Relaxed structures from a DFT study of AlH(CH3) adsorbed on Al/Co-terminated CoAl(110) precovered with 6.6 Cl per nm²

They can include metastable forms and reference structures, such as a clean host or a free molecule. Learned potentials proposed many of the starting structures, and made any amorphous part.

A slab (Al33CCl6Co32H4), relaxed in rev-vdW-DF2 with the first 32 atoms held:
76
Lattice="9.8332 0 0 -3.2777 9.2708 0 0 0 25" pbc="T T F"
Al 0 0 6
Co 2.458 0 6
Al 4.917 0 6
Co 7.375 0 6
Co -0.819 2.318 6
Al 1.639 2.318 6
Co 4.097 2.318 6
Al 6.555 2.318 6
Al -1.639 4.635 6
Co 0.819 4.635 6
Al 3.278 4.635 6
Co 5.736 4.635 6
Co -2.458 6.953 6
Al 0 6.953 6
Co 2.458 6.953 6
Al 4.917 6.953 6
Co 0.819 1.159 8.007
Al 3.278 1.159 8.007
Co 5.736 1.159 8.007
Al 8.194 1.159 8.007
Al 0 3.477 8.007
Co 2.458 3.477 8.007
Al 4.917 3.477 8.007
Co 7.375 3.477 8.007
Co -0.819 5.794 8.007
Al 1.639 5.794 8.007
Co 4.097 5.794 8.007
Al 6.555 5.794 8.007
Al -1.639 8.112 8.007
Co 0.819 8.112 8.007
Al 3.278 8.112 8.007
Co 5.736 8.112 8.007
Al 0.004 0.004 10.013
Co -0.815 2.328 10.008
Al 1.65 2.321 9.999
Co 4.113 2.301 9.99
Al 6.569 2.299 10.018
Co 0.821 4.646 10.012
Al 3.283 4.634 9.968
Co 5.74 4.642 9.987
Al -1.634 4.652 9.98
Al -0.009 6.949 10.01
Al 4.902 6.949 10.039
Co -2.455 6.953 10.044
Co 2.451 6.952 10.033
Co -0.826 9.257 10.007
Al 1.654 9.261 10.043
Co 4.093 9.251 10.042
Co 0.904 1.161 11.93
Co 2.608 3.459 11.899
Co 7.48 3.503 11.893
Co 4.096 5.653 11.942
Al 3.297 1.13 12.022
Al 5.021 3.416 11.999
Co -0.8 5.725 11.992
Co 0.823 8.1 12.028
Co 5.729 8.168 11.954
Co 5.795 1.117 12.06
Al 8.222 1.182 12.07
Al 0.096 3.458 12.065
Al 1.609 5.806 12.052
Al 6.473 5.822 12.07
Al -1.61 8.108 12.138
Al 3.322 8.034 12.265
H 0.089 6.928 12.935
Cl 2.86 4.798 13.792
Cl 7.766 4.811 13.806
Cl 0.252 2.067 13.981
Cl 6.767 7.973 14.002
Cl 5.468 1.801 14.31
Al 1.344 8.868 14.251
Cl 3.335 7.948 14.801
H 2.521 0.193 15.609
C 0.09 8.775 15.75
H -0.318 7.758 15.855
H 0.601 9.043 16.688

A slab (Al33CCl6Co32H4), relaxed in rev-vdW-DF2 with the first 32 atoms held:
76
Lattice="9.8332 0 0 -3.2777 9.2708 0 0 0 25" pbc="T T F"
Al 0 0 6
Co 2.458 0 6
Al 4.917 0 6
Co 7.375 0 6
Co -0.819 2.318 6
Al 1.639 2.318 6
Co 4.097 2.318 6
Al 6.555 2.318 6
Al -1.639 4.635 6
Co 0.819 4.635 6
Al 3.278 4.635 6
Co 5.736 4.635 6
Co -2.458 6.953 6
Al 0 6.953 6
Co 2.458 6.953 6
Al 4.917 6.953 6
Co 0.819 1.159 8.007
Al 3.278 1.159 8.007
Co 5.736 1.159 8.007
Al 8.194 1.159 8.007
Al 0 3.477 8.007
Co 2.458 3.477 8.007
Al 4.917 3.477 8.007
Co 7.375 3.477 8.007
Co -0.819 5.794 8.007
Al 1.639 5.794 8.007
Co 4.097 5.794 8.007
Al 6.555 5.794 8.007
Al -1.639 8.112 8.007
Co 0.819 8.112 8.007
Al 3.278 8.112 8.007
Co 5.736 8.112 8.007
Al 0.006 0.014 10.031
Al 1.634 2.312 10.021
Co 4.089 2.325 10.024
Al 6.548 2.309 10.044
Co 9.007 2.314 10.009
Co 0.849 4.621 9.986
Al 3.295 4.638 9.999
Co 5.736 4.644 10.032
Al 8.193 4.63 10.012
Co -2.452 6.946 10.021
Al 0.006 6.942 9.96
Co 2.46 6.957 10.01
Al 4.923 6.962 10.005
Co -0.826 9.269 9.995
Al 1.641 9.261 10.022
Co 4.095 9.265 10.026
Co -0.772 5.833 11.881
Co 4.174 5.793 11.91
Co 0.741 8.029 11.911
Co 5.707 8.155 11.931
Al 3.296 1.115 11.991
Co 5.745 1.077 12.006
Co 0.846 1.204 12.049
Co 7.45 3.426 11.976
Al 0.007 3.501 12.008
Co 2.511 3.458 12.015
Al 1.714 5.738 12.011
Al -1.676 8.137 12.05
Al 8.193 1.148 12.099
Al 4.943 3.491 12.084
Al 3.25 8.09 12.14
Al 6.611 5.779 12.152
H 1.885 4.111 13.259
Cl 0.315 6.637 13.779
Cl 6.744 7.523 13.941
Cl 6.567 3.999 14.012
Cl 3.605 6.641 13.998
Cl 4.671 1.142 14.159
Al 2.794 2.757 14.278
Cl 1.004 1.356 14.443
C 3.138 3.624 15.987
H 4.065 4.215 15.956
H 2.311 4.303 16.247
H 3.232 2.875 16.788

A slab (Al33CCl6Co32H4), relaxed in rev-vdW-DF2 with the first 32 atoms held:
76
Lattice="9.8332 0 0 -3.2777 9.2708 0 0 0 25" pbc="T T F"
Al 0 0 6
Co 2.458 0 6
Al 4.917 0 6
Co 7.375 0 6
Co -0.819 2.318 6
Al 1.639 2.318 6
Co 4.097 2.318 6
Al 6.555 2.318 6
Al -1.639 4.635 6
Co 0.819 4.635 6
Al 3.278 4.635 6
Co 5.736 4.635 6
Co -2.458 6.953 6
Al 0 6.953 6
Co 2.458 6.953 6
Al 4.917 6.953 6
Co 0.819 1.159 8.007
Al 3.278 1.159 8.007
Co 5.736 1.159 8.007
Al 8.194 1.159 8.007
Al 0 3.477 8.007
Co 2.458 3.477 8.007
Al 4.917 3.477 8.007
Co 7.375 3.477 8.007
Co -0.819 5.794 8.007
Al 1.639 5.794 8.007
Co 4.097 5.794 8.007
Al 6.555 5.794 8.007
Al -1.639 8.112 8.007
Co 0.819 8.112 8.007
Al 3.278 8.112 8.007
Co 5.736 8.112 8.007
Co -0.818 2.315 10.025
Al 1.647 2.313 10.011
Co 4.105 2.317 10.003
Al 6.564 2.31 10.037
Al -1.633 4.634 9.967
Co 0.827 4.638 9.996
Al 3.272 4.636 9.973
Co 5.738 4.633 9.988
Al 4.9 6.941 10.021
Co 7.376 6.945 10.017
Al -0.01 6.961 10.005
Co 2.448 6.97 10.027
Co -0.817 9.267 10.008
Al 6.554 9.269 10.011
Al 4.929 0.008 10.052
Co 4.094 9.267 10.053
Co 2.547 3.5 11.932
Co 7.417 3.58 11.925
Co 4.044 5.692 11.931
Co -0.877 5.759 11.9
Co 5.678 8.123 11.916
Co 0.843 1.104 11.957
Al 3.241 1.174 12.032
Al 0.102 3.44 12.021
Al 4.987 3.453 12.035
Al 1.561 5.849 12.018
Co 5.761 1.16 12.077
Al 8.187 1.186 12.139
Al 6.475 5.816 12.076
Al -1.646 8.083 12.105
Co 0.774 8.125 12.051
Al 3.287 8.085 12.232
H 0.714 7.274 13.317
Cl -1.225 4.4 13.788
Cl 2.803 4.854 13.793
Cl -0.163 1.322 14.007
Cl 6.531 7.304 13.962
Cl 5.559 1.886 14.316
Al 1.315 9 14.254
Cl 3.247 7.997 14.804
H 2.469 0.501 15.48
C -0.003 9.053 15.698
H -0.469 8.063 15.831
H 3.745 0.075 16.649

A slab (Al33CCl6Co32H4), relaxed in rev-vdW-DF2 with the first 32 atoms held:
76
Lattice="9.8332 0 0 -3.2777 9.2708 0 0 0 25" pbc="T T F"
Al 0 0 6
Co 2.458 0 6
Al 4.917 0 6
Co 7.375 0 6
Co -0.819 2.318 6
Al 1.639 2.318 6
Co 4.097 2.318 6
Al 6.555 2.318 6
Al -1.639 4.635 6
Co 0.819 4.635 6
Al 3.278 4.635 6
Co 5.736 4.635 6
Co -2.458 6.953 6
Al 0 6.953 6
Co 2.458 6.953 6
Al 4.917 6.953 6
Co 0.819 1.159 8.007
Al 3.278 1.159 8.007
Co 5.736 1.159 8.007
Al 8.194 1.159 8.007
Al 0 3.477 8.007
Co 2.458 3.477 8.007
Al 4.917 3.477 8.007
Co 7.375 3.477 8.007
Co -0.819 5.794 8.007
Al 1.639 5.794 8.007
Co 4.097 5.794 8.007
Al 6.555 5.794 8.007
Al -1.639 8.112 8.007
Co 0.819 8.112 8.007
Al 3.278 8.112 8.007
Co 5.736 8.112 8.007
Co 2.444 0.004 10.027
Al 4.916 0.002 10.015
Co -0.824 2.332 10.018
Al 1.642 2.319 10.007
Co 4.123 2.304 9.989
Al 6.576 2.317 10.007
Al -1.635 4.626 10.014
Co 0.827 4.629 10.024
Al 3.28 4.634 9.974
Co 5.742 4.626 9.989
Al 4.909 6.945 10.021
Co -2.451 6.952 10.003
Al 0.002 6.959 10.015
Co 2.461 6.965 10.024
Co 4.078 9.264 10.037
Al 6.553 9.258 10.023
Co 0.867 1.136 11.939
Co 2.499 3.515 11.896
Co 4.05 5.716 11.936
Co -0.859 5.814 11.925
Co 0.885 8.1 11.943
Al 8.253 1.129 11.997
Al 3.286 1.167 12.043
Co 5.792 1.159 12.034
Al 4.97 3.43 11.972
Co 7.397 3.471 12.011
Al 6.565 5.765 12.016
Co 5.782 7.999 11.97
Al 0.046 3.469 12.123
Al 1.614 5.814 12.079
Al -1.627 8.111 12.157
Al 3.282 8.104 12.178
H 4.957 1.421 13.308
Cl 3.669 4.257 13.802
Cl 0.003 1.617 14.024
Cl 0.193 5.279 13.959
Cl 4.773 7.958 14.034
Cl -0.113 8.62 14.007
Al 6.617 1.66 14.182
Cl 7.112 3.851 14.367
C 6.425 0.962 15.99
H 2.696 9.23 15.982
H 7.4 0.901 16.496
H 5.778 1.635 16.575

A slab (Al32Cl6Co32), relaxed in rev-vdW-DF2 with the first 32 atoms held:
70
Lattice="9.8332 0 0 -3.2777 9.2708 0 0 0 25" pbc="T T F"
Al 0 0 6
Co 2.458 0 6
Al 4.917 0 6
Co 7.375 0 6
Co -0.819 2.318 6
Al 1.639 2.318 6
Co 4.097 2.318 6
Al 6.555 2.318 6
Al -1.639 4.635 6
Co 0.819 4.635 6
Al 3.278 4.635 6
Co 5.736 4.635 6
Co -2.458 6.953 6
Al 0 6.953 6
Co 2.458 6.953 6
Al 4.917 6.953 6
Co 0.819 1.159 8.007
Al 3.278 1.159 8.007
Co 5.736 1.159 8.007
Al 8.194 1.159 8.007
Al 0 3.477 8.007
Co 2.458 3.477 8.007
Al 4.917 3.477 8.007
Co 7.375 3.477 8.007
Co -0.819 5.794 8.007
Al 1.639 5.794 8.007
Co 4.097 5.794 8.007
Al 6.555 5.794 8.007
Al -1.639 8.112 8.007
Co 0.819 8.112 8.007
Al 3.278 8.112 8.007
Co 5.736 8.112 8.007
Co 2.458 0 10.014
Al 4.92 0.008 10.028
Co 7.375 0 10.037
Co -0.808 2.308 10.029
Al 1.651 2.307 10.012
Co 4.105 2.328 10.021
Al 6.571 2.328 10.019
Al -1.632 4.633 9.967
Co 0.82 4.636 9.988
Al 3.271 4.638 9.967
Co 5.736 4.636 10.003
Al 4.9 6.944 10.019
Co 7.367 6.943 10.021
Al -0.012 6.964 10.012
Co 2.447 6.963 10.029
Al 6.552 9.263 10.029
Co 5.822 1.164 11.95
Co 2.524 3.517 11.906
Co 7.442 3.574 11.923
Co 4.03 5.697 11.923
Co -0.886 5.754 11.906
Co 5.649 8.107 11.95
Co 0.874 1.089 11.977
Al 0.106 3.432 12.025
Al 1.533 5.84 12.025
Co 0.764 8.182 11.977
Al 3.278 1.208 12.096
Al 4.992 3.463 12.091
Al 6.48 5.808 12.091
Al -1.639 8.063 12.096
Al 8.207 1.181 12.158
Al 3.264 8.09 12.157
Cl -1.222 4.421 13.781
Cl 2.86 4.85 13.781
Cl -0.128 1.328 14.021
Cl 5.153 2.054 13.996
Cl 6.315 7.216 13.997
Cl 1.766 7.942 14.02
